formula	space group	case	method	computed band gap [eV]
triclinic ordered AlGaSe$_{2}$Te$_{0.5}$S$_{0.5}$	P1	-	DFT-HSE06	2.69
monoclinic In$_{5}$GaSe$_{6}$	Cm	-	HSE06+D3	1.27
CuBiO2	C2/m	(010) surface, 5.4 Å film	DFT-HSE06	2.16
tetragonal ZrNbNi$_{2}$Ge$_{4}$	P4mm	-	HISS	0.00
Cu2Sb2Se5	C2/m	sheet, 1 layer	HSE06+D3(BJ)	0.00
monoclinic ordered Sn$_{0.5}$Si$_{0.3}$Ge$_{0.2}$	Cm	-	HSEsol	0.00
rhombohedral InAl$_{2}$B$_{2}$As$_{5}$ (11$\bar{2}$0)	R3m	3.8 Å thick film	HISS	2.31
tetragonal MgBeSn$_{2}$P$_{4}$	I$\bar{4}$	-	DFT-HSE06	1.97